Computed values

- m-zirconia, H$_{i}$-Al$_{Zr}$ pair, charge -1, spin 1/2, about C1 symmetry, nucleus: Zr with 7 O at 2.08 to 2.25 Å, 3.31 Å from the atom with the most spin: PBEsol on HSE06 geometries (remark: hardly checked against measurements for such a metal; this charge is never the stable one; much of the isotropic part may be the PAW potential's error; the isotropic part is numerically unsure by about 3 MHz; the orbital term is left out, and may be large; the isotropic part lacks core polarization) ⁹¹Zr isotropic hyperfine coupling constant 18.8 MHz